Computed values

amorphous InGaZnO<sub>4</sub> quenched at 270 K/ps, O atom (bonded to 3 Ga; 3.73 Å from the defect) at interstitial H (charge +1; as a hydroxyl; nearest metals Ga at 2.5 Å, Ga at 2.6 Å, Ga at 2.7 Å, In at 2.8 Å and Zn at 2.8 Å) by HSE06 on r²SCAN geometries (remark: such values missed their lab check; a learned potential made the glass) => quadrupole coupling C_Q of ¹⁷O 5.76 MHz